Calculated properties

- Ti4Al3 (P63/m), (0001) surface, 4.5 Å film: HSE06 computed band gap 0.0 eV
- Ir2Rh (I4/mmm, no. 139): LDA computed band gap 0.0 eV
- Tl5BiTe4, (110)-cut slab, about 9 Å thick (on the ordered crystal's own axes), with Rb for the outermost Tl: r2SCAN computed band gap 1.2 eV
- Al3As2Sb (P63mc), (10-10) surface, 7.1 Å film: HSE12s computed band gap 1.5 eV